Simulation summary

When solid Ga(CH2SiMe3)3 (CH2SiMe3 has SMILES C[Si](C)(C)[CH2-]) (molecular solid, P-1, 2 f.u. per primitive cell, assumed isostructural with the indium analogue) is calculated with rev-vdW-DF2, the frequency of the lowest optical mode at the Γ point is 36 cm-1.

When solid Hf(C6H10NO2)2(OtBu)2 (C6H10NO2 has SMILES CC([O-])=CC(=O)N(C)C) (molecular solid, C2/c, 2 f.u. per primitive cell, assumed isostructural with the titanium analogue) is calculated with rev-vdW-DF2, the frequency of the lowest optical mode at the Γ point is 20 cm-1.